Computed values

PBEsol gives orthorhombic Cr1 Ni5 (Cmmm) a density of states within about 0.2 eV of the Fermi level of 1.481 states/eV per atom, a spin polarisation near the Fermi level of 18.39 %, a shear modulus (Hill average) of 111.1 GPa, a Young's modulus (Hill average) of 287.7 GPa, a largest spin moment on one atom of 1.168 μB and a Poisson's ratio (Hill average) of 0.294.
vdW-DF3-opt2 predicts that Cd2Sn2S3Te (Amm2) has a density of states within about 0.2 eV of the Fermi level of 0.243 states/eV per atom.
PBEsol gives cubic F6 Hf1 Ta1 (Fm-3m) (fixed HfVF6 cell) (remark: doubtful: a missing or small moment may come from starting with too little spin, or none) a density of states within about 0.2 eV of the Fermi level of 0.875 states/eV per atom.
HSE06 predicts that orthorhombic C1 Ge2 Si1 Sn4 (Amm2) (-0.8% uniaxial deformation along [100]) has a density of states within about 0.2 eV of the Fermi level of 0.084 states/eV per atom, an energy relative to the unstrained cell of 0.338 meV/atom and a uniaxial stress, positive in tension of -0.667 GPa.
r2SCAN+SOC gives tetragonal Ba2 O6 Sn1 Ta1 (P4/mmm) a density of states within about 0.2 eV of the Fermi level of 0.105 states/eV per atom.
r2SCAN+rVV10 predicts that CrCuTe4 (P2/m) (+3% biaxial strain in the (100) plane) has a density of states within about 0.2 eV of the Fermi level of 0.299 states/eV per atom, a spin polarisation near the Fermi level of -6.14 %, a largest spin moment on one atom of 3.234 μB, an energy relative to the unstrained cell of 12.64 meV/atom and a mean in-plane stress, positive in tension of 2.503 GPa.
LDA gives monoclinic Ga1 In3 N1 Sb3 (Pm) a density of states within about 0.2 eV of the Fermi level of 0.303 states/eV per atom.
r2SCAN-L gives cubic ordered Ta0.25Nb0.75C (Pm-3m) a density of states within about 0.2 eV of the Fermi level of 0.370 states/eV per atom.